Within optB88-vdW, Rb2KNaS6 in Cm is found to have an electron band mass of 0.58 m_e.
Within DFT (LDA), Hf3ZrS5Se3 in Pm is found to have an electron band mass of 0.44 m_e.